Computed values

| Formula | Symmetry | System | Theory | Remark | Result |
|---|---|---|---|---|---|
| La2Ag2Al3 | #12 | Ga replacing Al (GaAl) (5-fold site), 1/12 substitution | r²SCAN | - | density of states within about 0.4 eV of the Fermi energy 0.588 states/eV per atom |
| AsSe2 | #12 | two-dimensional crystal, 1-layer | r²SCAN+D3(BJ) | - | electron affinity 4.09 eV |
| ZrCuGa | #216 | Sc replacing Zr (ScZr), 1/8 substitution | r²SCAN-L | doubtful: it includes the strain energy of another functional's geometry | substitution energy E_sub 0.22 eV |
| (100)-oriented MgPd5Zn2 surface | #139 | slab thickness = 8.2 Å | r²SCAN+D3(BJ)+SOC | doubtful: it includes the strain energy of another functional's geometry | specific surface energy 1.92 J m-2 |
| Ba2MnB2O6 | #12 | - | HSE | not the ground state | atomic volume 13.1 Å^3/atom |
| AgCuAl2S4 | #121 | Pb replacing Al (PbAl), 1/8 substitution | LDA | - | calculated largest gap near E_F 0.470 eV; calculated highest occupied to lowest unoccupied eigenvalue gap 0.000 eV |
| Ag2WSe4 | #121 | two-dimensional crystal, 2 layers thick | HISS | - | CBM effective mass 0.56 m0 |
| Sr2Sn3O8 | C2/m | - | GGA-PBEsol | - | atomic volume 14.9 Å^3/atom |
| ZrAu2 | - | (110) thin film, around 10 angstroms thick, outermost gold swapped out for palladium | WC | - | density of states within about 0.2 eV of the Fermi energy 0.567 states/eV per atom |
| V2Fe | #164 | - | PET-OMat-S (machine-learned potential) | - | Voigt–Reuss–Hill shear modulus 85.60 GPa; polycrystalline Young's modulus (Hill) 224.4 GPa; elastic constant C11 302.7 GPa; elastic constant C12 134.0 GPa; elastic constant C13 153.5 GPa; elastic constant C33 289.7 GPa |
| BaSrNCl | #160 | neutral Sr vacancy (VSr), 28-atom supercell, elemental reference states | MACE-MPA-0 (machine-learned potential) | - | energy of formation 2.29 eV |
| AuAg4In7 | Amm2 | neutral Au interstitial, 24-atom cell | r²SCAN | - | maximum host-atom displacement Δr_max 0.620 Å |
| (10-10)-oriented Sc4RhPd2Au surface | #166 | slab thickness = 4.0 Å | r²SCAN | - | specific surface energy 1.49 J m-2 |
| InGa2TeSe2 | P3m1 | - | DD-RSH-CAM | - | calculated largest gap near E_F 1.029 eV; calculated highest occupied to lowest unoccupied eigenvalue gap 1.029 eV |
| Ca5Ir2Bi | #69 | neutral antisite Ir on the Ca sublattice (IrCa) (14-fold site), calculated in a cell of 32 atoms | GGA-PBEsol | - | density of states within about 0.4 eV of the Fermi energy 0.519 states/eV per atom |
| LiAgGa2S4 | #82 | Au replacing Ag (AuAg), 1/4 substitution | r²SCAN | - | a-axis lattice constant 5.650 Å; cell length c 10.37 Å; average of the 4 shortest interatomic distances from the doping site 2.515 Å; relative change in mean atomic volume -0.273 % |
| Ru3CoRh2Al6 | #65 | neutral Ru vacancy (VRu) (site 2 of 2), calculated in a cell of 36 atoms | optB88-vdW | - | density of states within about 0.4 eV of the Fermi energy 0.460 states/eV per atom |
| Cd3Hg2SeTe4 | #44 | - | MACE-MPA-0 (machine-learned potential) | without LO-TO splitting | highest phonon wavenumber at q = 0 (without LO–TO splitting) 157 1/cm |
| ZrV3Co2 | #42 | - | r²SCAN | - | calculated E_gap 0.00 eV |
| MgRh2In | Fm-3m | - | r²SCAN | - | heat of formation -0.60 eV per atom |
| Ti2NbAl9 | #71 | - | GGA-PBEsol | without LO-TO splitting | highest phonon wavenumber at q = 0 (without LO–TO splitting) 354 1/cm |
| Ta2AlC MAX phase | - | Fe replacing Al (FeAl), 1/8 substitution | HSE | - | substitution energy E_sub 0.96 eV |
| (100)-oriented CuSn4 surface | #125 | slab thickness = 12.6 Å | MS0 | - | calculated E_gap 0.00 eV |
| InAl2PSb2 | P3m1 | (11-20) surface, 10.7 Å film | r²SCAN | - | specific surface energy 0.45 J m-2 |
| WCr2 | #227 | Ti replacing Cr (TiCr), 1/16 substitution | HSE | doubtful: it includes the strain energy of another functional's geometry | substitution energy E_sub -0.96 eV |
| (11-20)-oriented Na2SrO2 surface | #164 | slab thickness = 11.2 Å | GGA-PBEsol | - | specific surface energy 0.87 J m-2 |
| (10-11)-oriented Fe6Ga surface | #166 | slab thickness = 10.2 Å | HSE | - | calculated E_gap 0.00 eV |
| (11-20)-oriented Sc3C surface | #166 | slab thickness = 6.5 Å | r²SCAN | - | vacuum work function 2.99 eV |
| ZrTa4C3 | P63/mmc | Hf substituting for Zr, 25% Hf | r²SCAN-L | - | density of states within about 0.4 eV of the Fermi energy 0.509 states/eV per atom |
| Ba3SiO5 | #215 | Sb replacing Si (SbSi), 1/4 substitution | MACE-MPA-0 (machine-learned potential) | - | substitution energy E_sub 5.74 eV |
| LaFe4Cu3O12 | Im-3 | neutral La-on-Cu antisite, 40-atom cell | HSE12s | doubtful | net spin magnetic moment per cell 30 Bohr magnetons; largest local magnetic moment (spin contribution) 4.075 Bohr magnetons |
| Ba3Sr3Ta2N6 | #6 | - | BLYP | - | calculated E_gap 1.02 eV |